Calculated properties

[PBE+U] BiCoO6Sc2 [Cc, no. 9]: volume = 13.1 Å3/atom
[DFT-PBE] AlLu2O6Sc [I4/m, no. 87], under 16 GPa (remark: doubtful): directional harmonic mean hole mass ⟨1/mh*⟩⁻¹ = 1.286 m_0